Simulation summary

| Crystal | Symmetry | Case | Theory | Remark | Result |
|---|---|---|---|---|---|
| NbNiSn | F-43m | neutral Nb interstitial, 24-atom cell | HSE06 | - | electronic DOS in a window of about ±0.4 eV centered on the Fermi energy 0.611 states/eV per atom |
| 5H-AlCaSi | P-6m2, #187 | Ti at the Ca position (site 3 of 3), 1 out of 15 | PBEsol | - | electronic DOS in a window of about ±0.4 eV centered on the Fermi energy 0.342 states/eV per atom |
| ZrCoZn4 | Pmma | - | PBEsol | - | electronic DOS in a window of about ±0.4 eV centered on the Fermi energy 0.507 states/eV per atom |
| MoTaS4 | R3m, #160 | neutral vacant S site (site 2 of 4), 24 atoms per supercell | r2SCAN+D3(BJ)-ATM+SOC | - | electronic DOS in a window of about ±0.4 eV centered on the Fermi energy 0.199 states/eV per atom |
| Sr2PtZn3Ga4 | P-4m2 | neutral Zn vacancy (4-fold site), 30-atom cell | HSE06 | - | electronic DOS in a window of about ±0.4 eV centered on the Fermi energy 0.375 states/eV per atom |
| Zn2Ni3Ti | P-3m1, #164 | Co at the Ni position (next to 1 Ti and 7 Zn), 4.17% Co doping | HSE06 | - | electronic DOS in a window of about ±0.4 eV centered on the Fermi energy 0.508 states/eV per atom |
| WTa10 | C2/m, #12 | - | LDA | - | electronic DOS in a window of about ±0.4 eV centered on the Fermi energy 1.234 states/eV per atom |
| Mg3Ba4 | Cmmm, #65 | Pb at the Mg position, 1 out of 12 | r2SCAN | - | electronic DOS in a window of about ±0.4 eV centered on the Fermi energy 1.251 states/eV per atom |
| η-Fe5Si3 | - | Ir at the Fe position (8-fold site), 1 out of 20 | SCAN+rVV10 | - | electronic DOS in a window of about ±0.4 eV centered on the Fermi energy 0.626 states/eV per atom; spin polarisation near the Fermi level -54.77 %; total spin moment per cell 34.01 μ_B; max. atomic spin moment ms 2.208 μ_B |
| Al2NiTi | P3m1, #156 | neutral Al antisite on the Ti site, 36 atoms per supercell | HSE06 | - | electronic DOS in a window of about ±0.4 eV centered on the Fermi energy 0.381 states/eV per atom |
| AlBaGe | P63/mmc, #194 | neutral Ge antisite on the Al site, 48 atoms per supercell | PBEsol | - | electronic DOS in a window of about ±0.4 eV centered on the Fermi energy 0.489 states/eV per atom |
| Pt3IrCa2Si4 | P-4m2, #115 | - | HSE06 | - | electronic DOS in a window of about ±0.4 eV centered on the Fermi energy 0.269 states/eV per atom |
| CuAu3Li16 | I4/m | - | r2SCAN+SOC | - | electronic DOS in a window of about ±0.4 eV centered on the Fermi energy 0.327 states/eV per atom; ΔH_mix relative to AuLi4 (I4/m) and CuLi4 (I4/m) 0.285 meV/atom |
| V3Mo5 | P4/mmm | Ti substituting for V (site 2 of 2), 16.7% Ti | mBEEF | - | electronic DOS in a window of about ±0.4 eV centered on the Fermi energy 0.683 states/eV per atom |
| Ge6Si5C3 | Cm, #8 | P at the C position (next to 4 Ge), 1 out of 6 | r2SCAN | - | electronic DOS in a window of about ±0.4 eV centered on the Fermi energy 0.117 states/eV per atom |
| AuNi2Sc | P4/mmm, #123 | - | PBEsol | doubtful | electronic DOS in a window of about ±0.4 eV centered on the Fermi energy 0.361 states/eV per atom |